At the transition-state theory on r²SCAN+rVV10 level, the reaction Ru(acac)2(CO)2 → Ru(acac)(CO)2* + acac* (Ru(acac)2(CO)2 = bis(acetylacetonato)dicarbonylruthenium) at a full inhibitor layer of acetic acid (bound by AcOH → C2H3O2* + ½ H2; 7.6 per nm²) on clean Ru(0001) (1.57 nm² cell, gas at 10 Pa) (remark: not checked against measurements; a surface atom is drawn up, over an unknown barrier; from a constrained structure, not a true saddle; the final products' energy is unknown; with estimated vibrations) shows a log10 of the net turnover frequency in s⁻¹ at 150 °C, neglecting competing reactions of -83.9, a log10 of the net turnover frequency in s⁻¹ at 250 °C, neglecting competing reactions of -68.5 and a log10 of the net turnover frequency in s⁻¹ at 350 °C, neglecting competing reactions of -58.1.